{"compound": "Sc4Sn2C", "space_group": "I4/mmm", "method": "PBEsol", "ΔH_f [eV per atom]": -0.80}
{"compound": "SrThRu4", "space_group": "P-3m1", "method": "PBE", "ΔH_f [eV per atom]": 0.00}
{"compound": "trisodium oxybromide (Na3OBr)", "space_group": "Pm-3m", "method": "r2SCAN", "ΔH_f [eV per atom]": -1.56}
{"compound": "Ru2GaGe", "space_group": "P2_1", "method": "r2SCAN", "ΔH_f [eV per atom]": -0.28}
{"compound": "zinc oxide (ZnO)", "method": "PBE0", "ΔH_f [eV per atom]": -1.55, "observed": "formation enthalpy -348.3 kJ/mol (zincite, 298 K)"}
{"compound": "RbKGeF6", "space_group": "F-43m", "method": "r2SCAN", "ΔH_f [eV per atom]": -2.99}
{"compound": "UCoSb2", "space_group": "I4/mmm", "method": "r2SCAN", "ΔH_f [eV per atom]": -0.42}
{"compound": "YInO2", "space_group": "R-3m", "method": "r2SCAN", "ΔH_f [eV per atom]": -2.60}